DFT results

[r2SCAN+rVV10] HfTaOs2 [Fm-3m], (211) surface plane: work function Φ = 4.12 eV
[LDA] PdBi3 [I4/mmm]: net spin moment = 0.00 μB per atom
[r2SCAN, against HSE06's band edges] GaAl2As2P [Cmc21], Ge on the As site: acceptor transition level relative to the valence band maximum = 0.52 eV, deepest defect energy level (above the VBM or below the CBM, whichever is closer) = 0.52 eV, peak position of the acceptor luminescence band = 1.45 eV, classical carrier capture barrier ΔEb = 2.28 eV
[r2SCAN] SrRh3O6 [P21/m]: mean surface energy of the equilibrium morphology = 0.98 J/m^2, proportion of the equilibrium particle surface occupied by the dominant facet type = 48 %, particle flatness (Wulff model) = 1.95, elongation of the equilibrium crystal habit = 1.03, E_form (5 nm NP) = -1.261 eV/atom